First-principles data

## SrPdSb(11$\bar{2}$0) slab (space group P$\bar{6}$m2, #187), 6.8 Å thick film
TASK results
density of states within about 0.2 eV of the Fermi energy: 0.789 states/eV per atom

## UAsS (space group P4/nmm, #129)
r2SCAN results
formation energy per atom: -1.50 eV/atom

## Ba$_2$PtAuAl$_4$, (010)-oriented slab, ca. 8 Å thick, in the ordered crystal's own setting, outermost Al sites occupied by In
HSE06 results
computed energy gap: 0.00 eV

## NbAu$_2$ (space group I4/mmm, #139)
OFR2 results
remark: doubtful
density of states within about 0.2 eV of the Fermi energy: 0.601 states/eV per atom
⟨v$_F$⟩: 6.992 10⁵ m/s

## IrCo$_2$Al$_4$(0001) slab (space group R$\bar{3}$m, #166), 6.5 Å thick film
r2SCAN+rVV10 results
density of states within about 0.2 eV of the Fermi energy: 0.627 states/eV per atom

## CaLa$_2$Zn (space group P4mm, #99)
PET-MAD-S 1.6 (machine-learned potential) results
isotropic shear modulus μ (Hill approximation): 13.33 GPa
Hill-averaged Young's modulus: 33.96 GPa
second-order elastic constant C$_{11}$: 40.79 GPa
second-order elastic constant C$_{12}$: 14.50 GPa
second-order elastic constant C$_{13}$: 20.30 GPa
second-order elastic constant C$_{33}$: 32.95 GPa

## V2MoPd (space group P4/mmm), (110) surface, 6.5 Å film
PBEsol results
E$_{surf}$: 2.45 J m-2

## FeCoZn(110) slab (space group I4mm, #107), 10.1 Å thick film
HSE06 results
density of states within about 0.2 eV of the Fermi energy: 0.230 states/eV per atom
spin polarization near the Fermi level: 7.06 %
largest atomic spin magnetic moment: 3.262 Bohr magnetons

## Hf3Si3N8 (space group C2), Ge substituting for Si (site 2 of 2), 1 in 6
MACE-MPA-0 (machine-learned potential) results
ΔE$_{sub}$: 1.68 eV

## CdSbSe2I (space group C2/m)
PET-OMAD-S (machine-learned potential) results
bulk elastic modulus: 32 GPa

## Fe6Co (space group I4/mmm), (101) surface, 8.3 Å film
BEEF-vdW results
net spin moment: 2.50 Bohr magnetons per atom

## Ag$_4$TeSe$_2$S$_3$ (space group C2/m, #12)
LAK results
density of states within about 0.4 eV of the Fermi energy: 0.525 states/eV per atom

## Nb$_4$O$_5$(001) slab (space group P4$_2$/nmc, #137), 7.2 Å thick film
BLYP results
density of states within about 0.2 eV of the Fermi energy: 0.279 states/eV per atom

## Pt$_4$Zn$_3$Ga (space group C2/m, #12), Al replacing Ga (Al$_{\mathrm{Ga}}$), 1 of 4 replaced
r2SCAN results
density of states within about 0.4 eV of the Fermi energy: 0.206 states/eV per atom

## NbRh (space group Pmma, #51), Cr replacing Nb (Cr$_{\mathrm{Nb}}$) (site 1 of 2), 1 of 12 replaced
r2SCAN+rVV10 results
density of states within about 0.4 eV of the Fermi energy: 0.833 states/eV per atom
spin polarization near the Fermi level: -0.90 %
total magnetic moment per cell: 2.663 Bohr magnetons
largest atomic spin magnetic moment: 3.109 Bohr magnetons

## U2SbN2 (space group I4/mmm), (100) surface, 5.7 Å film
PBEsol+D3(BJ)-ATM results
electron work function: 3.01 eV

## Au$_3$In$_3$BiSb$_2$ (space group P3m1, #156)
HISS results
remark: doubtful
density of states within about 0.4 eV of the Fermi energy: 0.355 states/eV per atom

## BaNiCu$_2$ (space group R$\bar{3}$m, #166)
PBEsol results
V/N: 19.9 A^3/atom

## YAlSn$_2$ (space group P4/mmm, #123), neutral H at an interstitial site (H$_{\mathrm{i}}$), cell size N$_{atoms}$ = 32
r2SCAN results
density of states within about 0.4 eV of the Fermi energy: 0.408 states/eV per atom

## MgHfZrAg (space group P4mm, #99)
HSE06 results
density of states within about 0.2 eV of the Fermi energy: 0.279 states/eV per atom
⟨v$_F$⟩: 6.471 10⁵ m/s

## Sc$_4$RhPd$_2$In (space group R$\bar{3}$m, #166), Au replacing Pd (Au$_{\mathrm{Pd}}$), 1 of 8 replaced
HSE06 results
remark: doubtful: it includes the strain energy of another functional's geometry
ΔE$_{sub}$: 0.43 eV

## LiNb$_2$O$_4$ (space group Pnnm, #58), neutral O vacancy (V$_{\mathrm{O}}$) (4-fold site), supercell size: 28 atoms, reference: pure elements
r2SCAN results
remark: doubtful: it includes the strain energy of another functional's geometry
E$_f$: 5.34 eV

## VRh$_2$Ga (space group I4/mmm, #139)
MACE-MPA-0 (machine-learned potential) results
bulk elastic modulus: 198 GPa

## SrNi$_4$P$_2$(001) slab (space group P4$_2$/mnm, #136), 8.7 Å thick film
HSE06 results
computed energy gap: 0.00 eV

## Ti$_2$Cr$_2$C$_3$N(11$\bar{2}$0) slab (space group R$\bar{3}$m, #166), 5.9 Å thick film
r2SCAN results
computed energy gap: 0.00 eV

## VOF$_3$ (space group P2$_1$/c, #14), two-dimensional crystal, 1-layer
rVV10 results
ionization energy: 9.88 eV

## wurtzite-derived MgGeN$_2$, Bi replacing Mg (Bi$_{\mathrm{Mg}}$), 1 of 8 replaced
RS-DDH results
computed gap between the highest occupied and lowest unoccupied levels: 1.683 eV
total magnetic moment per cell: 1 Bohr magnetons
largest atomic spin magnetic moment: 0.352 Bohr magnetons

## TaIrSi (space group Pnma), Nb substituting for Ta, 1 in 8
HSE06 results
density of states within about 0.4 eV of the Fermi energy: 0.182 states/eV per atom

## Sn3GeSSe7 (space group Cm), P substituting for Se (site 6 of 7), 1 in 21
rVV10 results
ΔE$_{sub}$: 1.36 eV

## CdZrF$_6$(001) slab (space group Fm$\bar{3}$m, #225), 12.7 Å thick film
r2SCAN results
computed energy gap: 6.20 eV

## TiSi$_2$C$_3$ (space group Imm2, #44)
r2SCAN results
CBM effective mass: 0.38 mₑ

## La$_8$Al$_2$Sb$_2$SeS$_3$ (space group C2/m, #12)
r2SCAN results
density of states within about 0.4 eV of the Fermi energy: 0.514 states/eV per atom
energy relative to the composition-weighted average of La$_4$AlSbSe$_2$ and La$_4$AlSbS$_2$ in their P2/m forms: 0.971 meV atom⁻¹